Simulation summary

At the transition-state theory on r2SCAN+rVV10 level, the reaction GaCl3(g) → GaCl2* + Cl* (dissociative adsorption) at the two atoms of one dimer (bare Si and bare Si) on otherwise Cl-covered Si(001) with a (2×1) reconstruction (surface cell area 2.36 nm²) (remark: this method missed its lab check on barriers; the saddle may be that of another motion) shows a log10 k (s⁻¹) for barrier crossing from the adsorbed state, 1000 °C of 11.0. At the transition-state theory on ωB97M-V//r2SCAN+rVV10 level, the reaction O-Ta(NMe2)4* + H2O → O-Ta(NMe2)3(OH)* + HNMe2 (co-reactant's ligand exchange; following O-H* + Ta(NMe2)5 → O-Ta(NMe2)4* + HNMe2; the grafted Ta is bonded to one O of the surface) on hydroxylated α-cristobalite SiO2(101) with 4.9 single silanols per nm² (surface cell area 1.63 nm²) (remark: r2SCAN+rVV10 missed its lab check on barriers) shows a log10 k (s⁻¹) for barrier crossing from the adsorbed state, 400 °C of 10.4.